DFT results

[PBE] rock-salt RbCl (Fm-3m): conduction-band effective mass = 0.43 mₑ [measured: electron mass 1.038 m_e (polaron mass, cyclotron resonance)]
[r2SCAN] GaYO3 (R-3c): conduction-band effective mass = 0.51 mₑ